Simulation summary

Pd₂GeSi (#99), Ag_{Pd} defect (10-fold site), substitution level 1/16 | vdW-DF3-opt1 | density of states within about 0.4 eV of the Fermi energy 0.320 states/eV per atom
Li-Ca-Sc compound Li₄CaSc₃ (#65) | r2SCAN | density of states within about 0.4 eV of the Fermi energy 1.171 states/eV per atom | G_H 16.24 GPa | VRH Young's modulus 41.23 GPa | highest zone-center phonon frequency of the computed cell 348.7 cm⁻¹ | ν (Hill average) 0.269 | v_L (polycrystal) 5.356 km s⁻¹
Ni3P (Cmcm), (001) surface, 13.1 Å film | r2SCAN | density of states within about 0.2 eV of the Fermi energy 0.575 states/eV per atom
Nb5Se4 (I4/m), S substituting for Se, 1 in 12 | PBEsol | substitutional energy -0.54 eV
GeSi₂ (#141), (0 0 1) surface, slab thickness 12.4 Å, H-passivated | HSE12s | computed band gap 1.55 eV
Ba₄SbBr₅ (#12), (1 1 0) surface, d_slab = 9.5 Å | LDA (remark: doubtful: it includes the strain energy of another functional's geometry) | surface energy γ 0.32 J/m^2
scandium zirconium nitride ScZr₅N₆ (#12), (0 1 0) surface, d_slab = 9.6 Å | r²SCAN+D3(BJ) | density of states within about 0.2 eV of the Fermi energy 0.366 states/eV per atom
strontium calcium silicide SrCaSi (#216), (1 1 0) surface, d_slab = 12.9 Å | PBEsol+D3(BJ) | computed band gap 0.25 eV